Q: What does r2SCAN give for a slab cut parallel to the (11-20) plane of CoPdNi (film thickness ~8 Å)?
A: The magnetic moment is 1.03 Bohr magnetons per atom.

Task: estimate the LDA result for VMnB2 (Amm2).
Answer: magnetic moment 0.38 Bohr magnetons per atom

Q: What does LDA give for the (010) face of Fe2CoPt (Immm) (6.4 Å thick film)?
A: The magnetic moment is 1.96 Bohr magnetons per atom.

Task: estimate the PBE result for the (100) face of PdNi (Pmmn) (9.4 Å thick film).
Answer: magnetic moment 0.54 Bohr magnetons per atom

Task: estimate the AM05 result for ordered Ti0.5Hf0.5Ta0.5Nb0.5O4 (P-1).
Answer: magnetic moment 0.06 Bohr magnetons per atom

Q: What does LDA give for tetragonal molybdenum(IV) oxide?
A: The magnetic moment is 0.00 Bohr magnetons per atom.

Task: estimate the PBEsol result for the (11-20) face of EuGeN2 (P3m1) (3.5 Å thick film).
Answer: magnetic moment 1.70 Bohr magnetons per atom

Task: estimate the PBEsol result for BaSrCoNiO5 (Pmmm).
Answer: magnetic moment 0.48 Bohr magnetons per atom

Q: What does PBEsol give for the (001) face of KFeCl3 (Pnma) (7.1 Å thick film)?
A: The magnetic moment is 0.80 Bohr magnetons per atom.

Q: What does PBE give for the (11-20) face of La2FeAlO6 (R-3) (8.3 Å thick film) (remark: not the ground state)?
A: The magnetic moment is 0.50 Bohr magnetons per atom.

Q: What does rev-vdW-DF2 give for CoCrS2Br2 (Pmm2)?
A: The magnetic moment is 0.50 Bohr magnetons per atom.

Q: What does PBEsol give for FeCoB (Fmmm)?
A: The magnetic moment is 0.92 Bohr magnetons per atom.